Computed values

compound; space group; theory; result
SnPtHf; F-43m; r2SCAN; E_form -1.08 eV atom⁻¹
Sc3SbTe2; C2/c; r2SCAN+rVV10; "average Bader volume per Sc atom 12.4 Å^3; average Bader volume per Sb atom 38.2 Å^3; average Bader volume per Te atom 37.9 Å^3"
CuLa3O6; P2/m; r2SCAN; computed minimum direct band gap 1.37 eV
Li2SbCO7P; P2_1/m; r2SCAN shifted to the HSE06 gap; "index of refraction at 23° to the a-axis for a wavelength of 589 nm 1.69; refractive index along the b axis at 589 nm 1.71; n (λ = 589 nm, E at 29° to c) 1.76"
Sn2CoSc6; P-62m; r2SCAN; "5p orbital population per Sn atom (occupied states) 3.4; occupied Sn 5p band centre relative to E_F -2.51 eV"
Sc12Ni6Zn; Im-3; r2SCAN; "second-order elastic constant C11 122 GPa; second-order elastic constant C12 57.6 GPa; second-order elastic constant C44 31.2 GPa"
MoY2O6; I4_1/acd; r2SCAN; "second-order elastic constant C11 206 GPa; second-order elastic constant C12 70.0 GPa; second-order elastic constant C13 77.9 GPa; second-order elastic constant C33 256 GPa; second-order elastic constant C44 26.9 GPa; second-order elastic constant C66 42.8 GPa"
ScPtGe; P-62m; r2SCAN; "average Bader volume per Sc atom 10.5 Å^3; average Bader volume per Pt atom 24.1 Å^3; average Bader volume per Ge atom 17.4 Å^3"